{"formula": "orthorhombic CuBiO2", "sg": "Immm", "case": "P at the O position, substitution level 1/16", "xc": "r²SCAN", "lattice constant a [Å]": 4.033, "lattice constant b [Å]": 6.013, "lattice constant c [Å]": 11.30, "mean distance from the doped site to its nearest neighbour [Å]": 2.080, "change in volume per atom [%]": 3.917}
{"formula": "Mg2SeI2", "sg": "R-3m", "xc": "r²SCAN+rVV10", "electron effective mass [m_e]": 0.45}
{"formula": "trigonal TiTa5Al2C4", "sg": "P-3m1", "case": "Sc at the Ta position (site 2 of 3), substitution level 1/20", "xc": "r²SCAN+SOC", "remark": "doubtful: it includes the strain energy of another functional's geometry", "substitution energy [eV]": -0.19}
{"formula": "tetragonal BaMg6Ag2", "sg": "P4/mmm", "xc": "mBEEF", "density of states within about 0.4 eV of the Fermi level [states/eV per atom]": 0.479}
{"formula": "rhombohedral Hf2Zr2CN3", "sg": "R-3m", "case": "neutral Hf monovacancy, supercell size: 32 atoms", "xc": "r²SCAN", "mean outward shift of the defect site's first shell of neighbours [Å]": 0.122, "largest shift of a host atom [Å]": 0.124}
{"formula": "monoclinic AlGa3S4I4", "sg": "Cm", "xc": "BEEF-vdW", "volume [Å³/atom]": 32.9}
{"formula": "tetragonal MnNiCu2(100) slab", "sg": "I-4m2", "case": "d_slab = 3.6 Å", "xc": "r²SCAN", "density of states within about 0.2 eV of the Fermi level [states/eV per atom]": 0.474, "largest spin moment on one atom [μB]": 4.251}
{"formula": "SrAl4O7", "sg": "C2/c", "case": "Zr substituting for Al (site 1 of 2), 1 in 8", "xc": "HSE06", "lattice constant a [Å]": 13.31, "lattice constant b [Å]": 9.317, "lattice constant c [Å]": 5.571, "mean distance from the doped site to its 4 nearest neighbours [Å]": 2.069, "change in volume per atom [%]": 4.033}
{"formula": "hexagonal V2WMoS8", "sg": "P-6m2", "case": "neutral Mo antisite on the vanadium site, 36-site supercell, all Δμ = 0 relative to the elemental phases", "xc": "SevenNet-0 (machine-learned potential)", "remark": "doubtful: it includes the strain energy of another functional's geometry", "formation energy [eV]": -0.09}
{"formula": "orthorhombic YMoO3", "sg": "Pnma", "xc": "HSE12s", "remark": "not the ground state", "largest spin moment on one atom [μB]": 1.976}
{"formula": "hexagonal ScTi3In3", "sg": "P63/m", "xc": "SG4", "density of states within about 0.4 eV of the Fermi level [states/eV per atom]": 1.045}
{"formula": "hexagonal Hf4SnC2Bi", "sg": "P-6m2", "xc": "PBEsol", "remark": "doubtful", "density of states within about 0.4 eV of the Fermi level [states/eV per atom]": 0.382}
{"formula": "trigonal NbMo3Fe8", "sg": "P3m1", "case": "Ni at the Fe position (site 4 of 4), substitution level 1/24", "xc": "PBEsol", "remark": "doubtful", "lattice constant a [Å]": 4.640, "lattice constant c [Å]": 7.654, "mean distance from the doped site to its 12 nearest neighbours [Å]": 2.529, "change in volume per atom [%]": -0.043}
{"formula": "tetragonal Ta2Ni3(100) slab", "sg": "P4/nmm", "case": "d_slab = 6.3 Å", "xc": "HSE06", "remark": "doubtful: it includes the strain energy of another functional's geometry", "surface energy [J/m2]": 3.13}
{"formula": "α-SnO", "case": "Tl at the Sn position, 25% Tl doping", "xc": "OFR2", "density of states within about 0.4 eV of the Fermi level [states/eV per atom]": 0.170}
{"formula": "TiNiZnIn", "sg": "F-43m", "xc": "HSE06", "calculated band gap [eV]": 0.00}